Q: What does SCAN give for Al3InGa2Te6 (Cm) (remark: doubtful: it includes the strain energy of another functional's geometry)?
A: The mixing enthalpy with respect to C2/m In₂GaTe₃ and C2/m Al₂GaTe₃ is -0.806 meV/atom.